First-principles data

According to r2SCAN+rVV10//rev-vdW-DF2, Ni(tmeda)(CH3)Cl adsorbed on Ni(111) (tmeda: tetramethylethylenediamine) (remark: the same calculation in rev-vdW-DF2 missed its lab check) has a formation energy relative to Ni(s), CH4(g), NH3(g), HCl(g) and H2(g) of 4.46 eV.

At the r2SCAN-D4//ωB97X-D3(BJ) level, the gas-phase dissociative ionization e⁻ + Rh(MeCp) → Rh + MeCp⁺ + 2 e⁻ (remark: not checked against measurements; a ground state's spin is unsure; an atom's spin-orbit lowering may be too small) shows a thermochemical onset at 0 K of 10.86 eV.

At the HISS level, (Sn_Ga + H) near the a-SiO2/a-InGaZnO4 interface (model 2) (3.9 Å into the a-InGaZnO4 from interface 1) (remark: one site in one model; not checked against measurements) shows a binding energy of H relative to a free H atom (positive if bound), Fermi level at the VBM of amorphous InGaZnO4 of 5.96 eV, an E_b(H) at E_F = midgap of a-InGaZnO4 (vs. free H atom, E_b > 0 means bound) of 4.18 eV and an E_bind of H (isolated-atom reference, positive = stable against loss of the atom), E_F at the amorphous InGaZnO4 CBM of 2.41 eV.

According to ωB97M-V//ωB97X-D3(BJ), the gas-phase dissociative ionization e⁻ + Ta(OH)4 → Ta(OH)3⁺ + OH + 2 e⁻ (remark: not checked against measurements) has a thermochemical onset at 0 K of 10.71 eV.

At the PBE0-D3(BJ) on r2SCAN+rVV10 geometries level, one He atom in non-crystalline silicon oxycarbide containing 9 atom % C but no H (simulation cell Si42C10O64) (at the bottleneck of one simulation cell, within a ring of 12 Si, 1 C and 11 O, centered 2.86 Å from the nearest atom of the unperturbed glass, shortest contact He···O 2.87 Å) (remark: not checked against measurements; the glass is a bond-switching model; the top is approximate, as no saddle converged) shows a bottleneck energy of the easiest permeation path through the glass, relative to the permeant in vacuum of -0.03 eV and a migration energy E_m (deepest site to the peak of the lowest-barrier path across the glass) of 0.01 eV.

At the ωB97M-V//r2SCAN+rVV10 level, the reaction O-[C4H12NSi]* + HfCl4 → O-HfCl3* + [C4H12NSi]Cl at a full inhibitor layer of bis(dimethylamino)dimethylsilane (bound by SiMe2(NMe2)2 + H* → SiC4H12N* + C2H7N; 1.8 per nm²) on amorphous Al2O3 film surface with an areal OH density of 7.2/nm² (lateral cell area: 1.11 nm²) (remark: not checked against measurements; one patch of a glass that a learned potential made; the separated products may be too high; the slab has a lower form) shows an overall reaction energy, separated reactants to separated products of -0.70 eV.

According to rev-vdW-DF2, the band of the skeletal bend at CH bonded to two C (the lower in wavenumber of 2 such; one mode per cell) at the reacting site after the step O-H* + SiPh(OMe)3 → O-SiPh(OMe)2* + MeOH on alpha-cristobalite SiO2 (101) surface carrying 4.9 × 10¹⁴ single silanols/cm² (lateral cell size 1.6 nm²) (remark: not checked against measurements; the product may have lower forms) has an IR intensity per cell with the field normal to the surface of 0.1 km/mol.

According to RPBE + transition-state theory with a kT/h prefactor, an O vacancy near the interface of HfO2/SiO2 on Si(001) (2.6 Å into the amorphous SiO2 from interface 1, the upper (001) face of Si against SiO2, total charge 0, reaction: among the atoms of Si-Si + HF, a step that breaks F-H and forms Hf-O, O-Hf, Si-H and Si-F) (remark: one path at one site in one model; a more direct path may be much lower; the reactants have a lower arrangement; not checked against measurements) has a common logarithm of the forward rate coefficient in s⁻¹, with zero-point correction, at 125 °C of 6.5 and a common logarithm of the forward rate coefficient in s⁻¹, with zero-point correction, at 400 °C of 9.3.

At the r2SCAN with semicore states level, an O atom (bonded to 3 Ga at 1.80 to 1.95 Å) in low-density amorphous structure of InGaZnO4 at 5.53 grams per cubic centimetre (undefected host, quenched structure no. 7) (remark: such values missed their lab check; a learned potential made the glass) shows a ¹⁷O quadrupolar coupling constant C_Q of 4.71 MHz.

According to LAK on r2SCAN geometries, an O atom (bonded to 2 In, 1 Ga and 1 Zn at 1.93 to 2.42 Å) in amorphous In-Ga-Zn-O (In:Ga:Zn = 2:1:1) (undefected host, quenched structure no. 4) (remark: such values missed their lab check; a learned potential made the glass) has a ¹⁷O quadrupolar coupling constant C_Q of -1.81 MHz.

At the RPBE//rev-vdW-DF2 level, the reaction MoO2(acac)2(g) + 7/4 BH3(g) → Mo(s) + 7/4 BH2OC(CH3)(CHC(CH3)(O))(g) + 5/4 CO2(g) + 7/4 H2(g) (acac: acetylacetonate) (remark: this method missed its lab check, putting depositions too far uphill) shows an E_elec(products) − E_elec(reactants) of -1.61 eV, a ΔG_rxn (200 °C, each gas at 1 bar) of -2.88 eV, a ΔG_rxn (300 °C, each gas at 1 bar) of -3.12 eV and a ΔG_rxn (400 °C, each gas at 1 bar) of -3.35 eV.

At the RPBE on rescaled rev-vdW-DF2 geometries level, substitutional Ga at the Ni site 4.0 Å below the Ni/Si-terminated NiSi(111) surface (axes chosen so that b < a < c) (remark: the same calculation in rev-vdW-DF2 missed its lab check on pure metals) shows a Ga-for-Ni substitutional energy with μ(Ga) = E(GaH3, gas) − (3/2)E(H2, gas) and μ(Ni) = E(FM bulk Ni) per atom of 1.11 eV.

According to RPBE//rev-vdW-DF2, the Co(PF2)* ⟶ Co* + PF2* dissociation on the mixed Al/Co-terminated (110) facet of CoAl (remark: this method puts whole depositions too far uphill; may include the slab's own magnetism; the program warned about an electronic state) has a ΔE_r (each adsorbed species calculated separately) of -0.60 eV.

According to ωB97M-V/SMD//B3LYP-D4, the second intermediate in the aqueous oxidation of the Ge-Si bond of Ge(OH)3-SiH3 (a cluster model of SiGe) by HO2⁻ (3 further explicit waters, etchant at 1 mol/L, multistep oxidation; at this point: with the bond broken and nothing in its place) has an IAO-derived charge of the germanium center of 0.79 e and a charge of the departing Si atom in the intrinsic atomic orbital basis of 1.02 e.

According to ωB97X-D3(BJ), gaseous SbCl2(OMe) (name: dichloro(methoxo)antimony) has a central atom–ligand distance d(Sb–Cl) of 2.336 angstrom, a Sb–O distance of 1.918 angstrom, a chlorine–antimony–chlorine angle of 95 ° and a chlorine–antimony–oxygen angle of 98 °.

At the r2SCAN meta-GGA level, Si dangling-bond defect of the Si_2O≡Si type near the interface of Al2O3 on Si(001) (0.6 Å into the Si from interface 1, the upper (001) face of Si against Al2O3, total charge 0, reaction: Si• + HF → Si-F + H) (remark: one path at one site in one model; the released atom ends up bonded, not free; not checked against measurements) shows a reaction energy of -0.25 eV.

At the r2SCAN+rVV10 level, Zn-Hf co-doped wurtzite GaN with 16.7% Zn and 16.7% Hf on the cation sites ((0001) film, equibiaxial strain +2%, one SQS realization, cell contents Ga32Zn8Hf8N48) shows an average Bader charge per Ga atom of 1.65 e, an average Bader charge per Zn atom of 1.11 e, an average Bader charge per Hf atom of 2.35 e and an average Bader charge per N atom of -1.68 e.

According to GGA-PBEsol, iron on the zinc site in wurtzite ZnO (#186) (defect charge +1, spin magnetic moment 5 μ_B) has a Fe-O bond length (4 nearest O atoms) of 1.90 angstrom and a Fe–O bond-stretching stiffness for each of the 4 O atoms closest to Fe of 9.3 eV/Å².

According to transition-state theory on ωB97M-V//r2SCAN+rVV10, the reaction O-H* + butanal → O-(butanal·H)* on amorphous TiO2 film surface with an areal OH density of 4.1/nm² (in-plane cell area 1.46 nm², pressure of the gas 10 Pa) (remark: r2SCAN+rVV10 missed its lab check on sticking probabilities; one patch of a glass that a learned potential made; the product can fall back, so it assumes a further step that takes 1 s) has a log10 of net reaction events per site per second at 150 °C, disregarding competing reactions of -4.9, a log10 of net reaction events per site per second at 250 °C, disregarding competing reactions of -6.5, a log10 of net reaction events per site per second at 350 °C, disregarding competing reactions of -7.7 and a log10 of net reaction events per site per second at 450 °C, disregarding competing reactions of -8.6.

According to RPBE, a single Zn adatom on one layer of pseudomorphic Zn on Cu(100) (remark: the same calculation in r2SCAN+rVV10 missed its lab check on metal adatoms; the added element's arrangement is assumed) has an adatom adsorption energy, E_ads = E(slab+atom) − E(slab) − E(atom) of -0.294 eV.

According to PBE0-D3(BJ)//ωB97X-D3(BJ), gaseous GaCl(NMe3) (name: chloro(trimethylamine)gallium) (remark: not checked against measurements) has a vertical ionization potential of 8.13 eV and an adiabatic ionization potential of 7.58 eV.

At the scalar-relativistic Hartree-Fock level, the isolated neutral Na–Hg diatomic system (lowest electronic state found, unrestricted calculation) (remark: unlike r2SCAN's) shows a net unpaired electron count at an internuclear distance of 0.7 Å of 3.

At the r2SCAN meta-GGA level, F on O's site in amorphous In-Ga-Zn oxide (In:Ga:Zn = 2:1:2) (at an O site originally bonded to Zn at 1.88 Å, Ga at 2.07 Å, In at 2.16 Å, In at 2.34 Å, Fermi level at the conduction band minimum, against ½F2 and ½O2) (remark: a learned potential made the glass; not checked against measurements; one site in one model) shows a formation energy in charge state +1 of -1.20 eV.

According to ωB97M-V//ωB97X-D3(BJ), F loss from InF2Br⁺ to give InFBr⁺ in the gas phase (remark: not checked against measurements) has a dissociation energy (T = 0 K) of 1.77 eV.